When CsKVF2Br4 [I-4m2] (on the lattice of CsRbVF2Br4) is calculated with PBEsol (remark: doubtful), the mean electron mass is 7.86 m_e.